DFT results

r2SCAN+U predicts that Na2TiCl4 (space group #55) has a gap slope with pressure of -38.3 meV/GPa, a calculated gap slope with log volume of 1.09 eV, a calculated least direct gap slope with log volume of 1.13 eV, a log moment slope with log volume of 0.05 and a hydrostatic bulk modulus of 28.5 GPa.

r²SCAN predicts that NaTb(SO4)2·H2O (space group P3121) (remark: 4f levels left out) has a gap slope with pressure of 77.3 meV/GPa, a calculated gap slope with log volume of -4.91 eV, a calculated least direct gap slope with log volume of -4.91 eV and a hydrostatic bulk modulus of 63.5 GPa.